r²SCAN+rVV10 predicts that the reaction Al-O + H2O → Al-OH + H-O of one molecule with one Al-O bond in amorphous LaAlO3 (at one 1.73 Å bond picked as typical, with the attacked Al bonded to 4 O, and the leaving O to 2 Al and 2 La at angles of 84°, 118° and 131° to the bond, in the product) (remark: a learned potential made the glass; other bonds change too; the attacked bond doesn't fully break) has a distance from the attacked Al to the leaving O of 1.88 Å, a distance from the attacked Al to the molecule's O of 2.02 Å, a distance from the molecule's O to the transferred H of 3.07 Å and a distance from the leaving O to the transferred H of 1.03 Å.